Simulation summary

| Crystal | System | Functional | Remark | Result |
|---|---|---|---|---|
| gaseous NbF5(OH2)⁻ | doublet, anion of: aquapentafluoroniobium | ωB97X-D3(BJ) | - | shortest Nb-F distance (center to ligand) 1.901 Å; longest Nb-F distance (center to ligand) 2.030 Å; Nb-O distance 2.410 Å; smallest F-Nb-F angle 87 degrees; largest F-Nb-F angle 173 degrees; smallest F-Nb-O angle 72 degrees |
| gaseous NbF5(PH3)⁺ | doublet, in loosely held pieces, cation of: pentafluoro(phosphine)niobium | ωB97X-D3(BJ) | DFT may falsely share the charge between the ion's pieces | shortest Nb-F distance 1.818 Å; Nb-P distance 4.192 Å |
| gaseous NbF5(AsH3) | - | PBE0-D3(BJ) | - | shortest Nb-F distance (centre to ligand) 1.833 Å; longest Nb-F distance (centre to ligand) 1.865 Å; Nb-As distance (centre to ligand) 2.928 Å; intrinsic atomic orbital charge on the central Nb 2.10 e; Bader charge on the central Nb 3.08 e |
| gaseous NbF4(OH) | - | PBE0-D3(BJ) | - | shortest Nb-F distance (centre to ligand) 1.842 Å; longest Nb-F distance (centre to ligand) 1.878 Å; Nb-O distance (centre to ligand) 1.862 Å; intrinsic atomic orbital charge on the central Nb 2.14 e; Bader charge on the central Nb 3.08 e |